Calculated properties

- YbNiIn5 (P4/mmm): r²SCAN formation energy -0.39 eV per atom
- MoIr3 (I4/mmm): RPA@PBEsol (remark: doubtful: it includes the strain energy of another functional's geometry) formation energy -0.25 eV per atom
- PbSn5S6 (C2/m): GGA-PBEsol formation energy -0.48 eV per atom
- MoRu8 (I4/mmm): r²SCAN formation energy 0.10 eV per atom
- TaNbTe (P4mm): rVV10 formation energy -0.19 eV per atom
- Cu2Te (C2/m): HSE06+D3(BJ) (remark: doubtful: it includes the strain energy of another functional's geometry) formation energy -0.09 eV per atom; vs experiment: Cu2Te (phase not stated): formation enthalpy -10 kcal/mol (298 K)
- Sc2WMo (P4mm): WC formation energy 0.04 eV per atom
- TiSn2PtTe8 (Cm): SCAN+rVV10 (remark: doubtful: it includes the strain energy of another functional's geometry) formation energy -0.34 eV per atom
- V6SnSi (Pm-3): MS-PBEl formation energy -0.26 eV per atom
- Ba2SnTiO6 (Fm-3m): WC formation energy -2.83 eV per atom
- Ti3MoSi4 (Pm): GGA-PBEsol formation energy -0.72 eV per atom
- HgAl4Sb4Te (R3m): vdW-DF2 (remark: doubtful: it includes the strain energy of another functional's geometry) formation energy -0.29 eV per atom
- Rh7Ag (Fm-3m): RPA@r2SCAN formation energy 0.15 eV per atom
- Cs2SiH6 (Fm-3m): r2SCAN+D3(BJ) formation energy -0.31 eV per atom
- MgSnGeO5 (C2/c): GGA-PBEsol formation energy -1.94 eV per atom
- KCd2F5 (Immm): vdW-DF3-opt2 (remark: doubtful: it includes the strain energy of another functional's geometry) formation energy -2.41 eV per atom